When W2MoSi6 in C2/m is calculated with DFT (PBEsol), the density of electronic states g(E) within roughly 0.2 eV on either side of the Fermi level is 0.085 states/eV per atom.

We ran DFT (PBEsol) on a (111)-oriented film of HfIr3 (t ≈ 9 Å, outermost Hf atoms replaced with Ta) and found that its density of electronic states g(E) within roughly 0.2 eV on either side of the Fermi level is 1.040 states/eV per atom.

We ran DFT (r2SCAN) on the (110) surface plane of IrRhAl2 in P4/mmm (6.3 Å thick layer) and found that its density of electronic states g(E) within roughly 0.2 eV on either side of the Fermi level is 0.447 states/eV per atom.

When the (001) surface of Cr3Te4 in C2/m (6.1 Å film) is calculated with DFT (PBE), the density of electronic states g(E) within roughly 0.2 eV on either side of the Fermi level is 0.828 states/eV per atom, the spin polarization P close to the Fermi level is 12.79 % and the maximum local spin moment is 2.822 μ_B.

We ran DFT (PBEsol) on Al in Fm-3m and found that its density of electronic states g(E) within roughly 0.2 eV on either side of the Fermi level is 0.383 states/eV per atom and its average electron speed at the Fermi level is 14.91 10⁵ m/s.

When a (101)-oriented film of Th2Al (around 11 Å in thickness) is calculated with DFT (PBEsol), the density of electronic states g(E) within roughly 0.2 eV on either side of the Fermi level is 1.281 states/eV per atom.

We ran optB86b-vdW on a (001)-oriented film of Al2Cu (roughly 13 Å in thickness, a {111} face of the cubic parent, outermost copper substituted with rhodium) and found that its density of electronic states g(E) within roughly 0.2 eV on either side of the Fermi level is 0.398 states/eV per atom.

We ran DFT (PBEsol) on MnP-type nickel monosilicide and found that its density of electronic states g(E) within roughly 0.2 eV on either side of the Fermi level is 0.285 states/eV per atom.

We ran vdW-DF2 on LaNiBN in P4/nmm and found that its density of electronic states g(E) within roughly 0.2 eV on either side of the Fermi level is 0.441 states/eV per atom.

We ran DFT (r2SCAN) on a (100) film of MnAlGe (about 10 Å thick) and found that its density of electronic states g(E) within roughly 0.2 eV on either side of the Fermi level is 0.392 states/eV per atom, its spin polarization P close to the Fermi level is -29.96 % and its maximum local spin moment is 3.348 μ_B.

When the (110) surface plane of FeAl (iron monoaluminide) in Pm-3m (10.1 Å thick layer) is calculated with DFT (PBE), the density of electronic states g(E) within roughly 0.2 eV on either side of the Fermi level is 0.970 states/eV per atom, the spin polarization P close to the Fermi level is -51.14 % and the maximum local spin moment is 2.040 μ_B.

We ran DFT (PBEsol) on the (001) surface plane of TaW6 in C2/m (7.0 Å thick layer) and found that its density of electronic states g(E) within roughly 0.2 eV on either side of the Fermi level is 0.774 states/eV per atom.